Computed values

Crystal & Symmetry & Functional & Result \\
\hline
hexagonal Ca$_{4}$Au$_{9}$Al$_{13}$ & P-6m2, #187 & DFT-r2SCAN & width of hyperbolic range 0.00 eV; mean interband ε2 from 800 to 2500 nm 57 \\
monoclinic CsTl$_{3}$F$_{6}$ & P2$_{1}$/c, #14 & DFT-r2SCAN & field gradient Vzz (Cs) -11.9 ×10²¹ V/m²; field gradient's asymmetry (Cs) 0.39; quadrupole coupling size (Cs) 0.983 MHz; highest NQR line (Cs) 0.207 MHz \\